| Crystal | Symmetry | System | Theory | Remark | V_rel (q = 0) [Å3] | Biaxial strain coefficient of the defect formation energy ((001) plane, tensile positive), lowest value over all orientations, charge state 0 [meV/%] | Upper bound over defect orientations of the formation energy change per unit tensile biaxial strain in the (001) plane, defect charge 0 [meV/%] | Strain derivative of the defect formation energy for uniaxial stress along [110] (tensile strain positive), charge state 0, minimum over defect orientations [meV/%] | dE_f/dε for uniaxial stress ∥ [110] (ε > 0 in tension, q = 0, max. over orientations) [meV/%] |
|---|---|---|---|---|---|---|---|---|---|
| MgO | Fm-3m | Ga on Mg's site next to Sc on Mg's site, in its lowest form at each charge | DD-r²SCAN | not checked against measurements | 14.5 | -233 | -228 | -169 | -49 |